First-principles data

RPA+ on HSE06's orbitals gives Zr migration by the interstitial mechanism in ZnTe (zinc-blende, charge +1, unpaired electrons: 3) (remark: The search reached its limit of time before it had tried every likely hop, so a lower path is likelier than usual; If the spin changes on the way, to 1 unpaired electrons, the barrier in r2SCAN could be as low as 1.38 eV; this method missed its lab check) a migration energy barrier for 3D percolation of 2.10 eV.